Simulation summary

BeBiHSr (P-3m1) / r2SCAN / high-frequency dielectric constant ε∞ (r2SCAN): 10.00
AlO3Ti6(10-12) (P63/mmc) / PBEsol / work function: 3.6 eV
K2La2Se3 (R-3m) / vdW-DF-cx / exfoliation energy: 23.8 meV Å⁻²
Br3SbSr3 (I4132), selenium on the bromine site (Se_{Br}) / the study of a defect (r²SCAN, along one configuration coordinate) / Huang-Rhys factor of the defect: 35.6 / room-temperature spectral width of the acceptor emission: 0.38 eV
Al3C5Hf3 (P63/mmc) / r2SCAN / bulk modulus B: 213 GPa
Ag4Ga3Mg8Se16Tl (P-4m2) / HSEsol / calculated Eg: 2.1 eV
Er2Pt9Ga3 (Cmcm), (110) surface / RPBE / non-dissociative CO2 adsorption energy with the RPBE functional: -0.30 eV
KTe4 (P21/c) / r²SCAN+rVV10 / total magnetic moment per atom: 0.0 μ_B/atom
Al24Ge4O48SnTc (C2/m) / r2SCAN / enthalpy of formation: -2.9 eV/atom
V5W16MoSnSb (I4mm) / r2SCAN / D_calc: 15.26 g/cm^3 / energy above the lowest-energy combination of other phases: 84 meV/atom / E_coh: 6.77 eV/atom / DOS(EF): 0.47 per eV per atom
O4PbSr3 (Fmm2) / an optimally tuned hybrid (PBE-based, with a spin-orbit correction) / calculated difference between the minimum direct gap and the fundamental gap with the optimally tuned hybrid functional: 0.03 eV
Ca2Ni5O12 (P-1) / r²SCAN+U / average volume per atom: 11 Å³ per atom